{"compound": "CsMgH3", "space_group": "R-3m, no. 166", "system": "(10-11) slab, CsH-terminated, with Cs beneath, from the bulk band edges", "method": "DFT (r2SCAN)", "VBM depth below vacuum [eV]": 3.45}
{"compound": "V2Fe3Ge2", "space_group": "R3m, no. 160", "system": "(10-11) slab, V-terminated, with Fe, Ge, Fe, V and Fe beneath, from the bulk band edges", "method": "DFT (r2SCAN)", "VBM depth below vacuum [eV]": 3.90}
{"compound": "YScN2", "space_group": "P4/mmm, no. 123", "system": "(1 1 0) slab, YScN2-terminated, with YScN2 beneath, from the bulk band edges", "method": "hybrid DFT (HSE06)", "VBM depth below vacuum [eV]": 3.72}
{"compound": "SrZrSi2O7", "space_group": "P21/c", "system": "(30-2) surface, ending in SrZrSiO4 over O, from the bulk band edges", "method": "DFT (r2SCAN)", "VBM depth below vacuum [eV]": 6.76}
{"compound": "PtGeSe", "space_group": "Pca2_1, no. 29", "system": "(0 2 1) slab, Se-terminated, with Pt, Se, a half layer of Ge, Pt and Se beneath, from the bulk band edges", "method": "hybrid DFT (HSE06)", "VBM depth below vacuum [eV]": 5.48}
{"compound": "LiAlSi", "space_group": "F-43m, no. 216", "system": "(1 1 0) slab, LiAlSi-terminated, with LiAlSi beneath, from the bulk band edges", "method": "DFT (r2SCAN)", "VBM depth below vacuum [eV]": 3.85}
{"compound": "Sc2Se3", "space_group": "C2/c", "system": "(010) surface, ending in ScSe2 over Sc2Se2, from the bulk band edges", "method": "hybrid DFT (HSE06)", "VBM depth below vacuum [eV]": 5.71}
{"compound": "Rb2CrO4 (rubidium chromate)", "space_group": "Pnma, no. 62", "system": "(1 0 0) slab, Rb-terminated, with O beneath, from the bulk band edges", "method": "DFT (r2SCAN)", "VBM depth below vacuum [eV]": 5.83}
{"compound": "CsMgBr3 (cesium magnesium bromide)", "space_group": "P6_3/mmc, no. 194", "system": "(21-30) slab, terminated by a half layer of Br, with Br (out of CsBr), Cs (out of CsBr), a half layer of Br and 2 Mg beneath, from the bulk band edges", "method": "r2SCAN+rVV10", "VBM depth below vacuum [eV]": 6.78}
{"compound": "SrFe2OS2", "space_group": "Pmmn, no. 59", "system": "(0 3 1) slab, terminated by a half layer of O, with 2 S beneath, from the bulk band edges", "method": "hybrid DFT (HSE06)", "VBM depth below vacuum [eV]": 5.98}
{"compound": "BaYAuTeSe2", "space_group": "Cmcm, no. 63", "system": "(1 3 0) slab, Au-terminated, with Ba beneath, from the bulk band edges", "method": "hybrid DFT (HSE06)", "VBM depth below vacuum [eV]": 4.04}
{"compound": "In2TeSe4", "space_group": "I4/m", "system": "(100) surface, ending in Se over Se and In2Te, from the bulk band edges", "method": "r2SCAN+rVV10", "VBM depth below vacuum [eV]": 6.31}
{"compound": "CaSn2O5", "space_group": "P-1", "system": "(110) surface, ending in O over 2 O, from the bulk band edges", "method": "hybrid DFT (HSE06)", "VBM depth below vacuum [eV]": 7.76}
{"compound": "Bi6SnTe10", "space_group": "R-3m, no. 166", "system": "(0001) slab, Te-terminated, with Bi, Te, Bi, Te, Te, Bi, Te and Sn beneath, from the bulk band edges", "method": "hybrid DFT (HSE06)", "VBM depth below vacuum [eV]": 5.20}
{"compound": "Cs2Ni(NO3)4", "space_group": "P-1, no. 2", "system": "(0 1 0) slab, terminated by O (out of 3 O), with N, 2 O (out of 3 O) and O beneath, from the bulk band edges", "method": "r2SCAN+U", "VBM depth below vacuum [eV]": 6.84}
{"compound": "KHC2O4 (potassium hydrogen oxalate)", "space_group": "P2_1/c, no. 14", "system": "(1 0 -2) slab, O-terminated, with C beneath, from the bulk band edges", "method": "hybrid DFT (HSE06)", "VBM depth below vacuum [eV]": 7.49}